Computed values

Formula & Case & Functional & Remark & Common logarithm of the rate in s⁻¹ per empty site for crossing the barrier from the gas at 1 Torr and 25 °C & Common logarithm of the rate in s⁻¹ per empty site for crossing the barrier from the gas at 1 Torr and 250 °C & Common logarithm of the rate in s⁻¹ per empty site for crossing the barrier from the gas at 1 Torr and 600 °C & log10 k (k in s⁻¹, reaction from the adsorbed state, 25 °C) & log10 k (k in s⁻¹, reaction from the adsorbed state, 250 °C) & log10 k (k in s⁻¹, reaction from the adsorbed state, 600 °C) \\
\hline
amorphous SiO2 with a surface OH density of 4.1 nm⁻² & etch step (*O)3Si(OH) + H2O(g) → (*O)2Si(OH)2 + *OH (H2O breaking the Si-O back bond, with a neighbouring group of the surface as the proton's relay), Si site, reactant r(Si-O) = 1.59, 1.62, 1.64, 1.65 Å, rupture of the 1.65 Å bond, A_cell = 1.45 nm² & transition-state theory on rev-vdW-DF2//r²SCAN+rVV10 & r2SCAN+rVV10 missed its lab check on barriers; a higher saddle may lie on the way; one patch of a glass that a learned potential made; one site of one small amorphous model; the surface is metastable, as it has a lower form & -10.1 & -5.2 & -2.5 & -9.5 & -0.5 & 4.3 \\